First-principles data

| Formula | Space group | System | Theory | Remark | Result |
|---|---|---|---|---|---|
| Co2 Sb1(100) | #129 | 3.7-Å-thick slab | LDA | doubtful: it includes the strain energy of another functional's geometry | specific surface energy 1.75 J/m^2 |
| ZrCoNiSi2 | I-4m2 | - | MACE-MPA-0 (machine-learned potential) | - | frequency of the lowest Γ-point optical mode (negative values denote imaginary frequencies) 140.8 cm-1 |